Simulation summary

compound & system & method & remark & result \\
\hline
α-cristobalite SiO$_2$(101) with 4.9 Q³ silanols/nm² & C atom (in C12H21O5Ti; bonded to 3 C and Ti; C-C 1.46 to 1.53 Å, C-Ti 2.18 Å) of the adsorbed product of the step O-Ti(C5Me5)(OMe)2* + O3 → O-Ti(OMe)2(C5Me5O3)* (earlier: Ti(C5Me5)(OMe)3 binds at O-H and loses OMe as MeOH), surface concentration Γ = 0.61 nm⁻² & PBEsol ΔSCF on r2SCAN+rVV10 geometries & its lab check passed, but had no case like this; the product may have lower forms & BE(C 1s) relative to E$_{vac}$ of the surface prior to adsorption (single-line experimental calibration) 289.61 eV \\
F-terminated amorphous HfO$_2$ (6.7 F nm⁻²) & surface O atom (bonded to 3 Hf, and to C of the adsorbate; 3.0 Å below the adsorbate-free surface's top heavy atom) beside intact adsorbed hexafluoroacetylacetone (enol), surface concentration Γ = 0.84 nm⁻² & r2SCAN on r2SCAN+rVV10 geometries & one small patch, and a learned potential made the glass; the surface is metastable, as it has a lower form; a bond of the surface opens & O Bader charge (ground state) -1.25 e; Bader atomic charge q(O) in the core-hole final state, hole charge counted -0.75 e \\